DFT results

crystal, system, theory, bond length averaged over the stretching bonds [Å]
"OH/H-terminated Si(100)-(2×1) (one of each per dimer, all OH on the same side of the dimer row)", "band of the Si-O stretch of OH bonded to Si (mixed with the motion of the slab's own bonds; 4 modes per cell), simulation cell of 1.2 nm²", rev-vdW-DF2, 1.685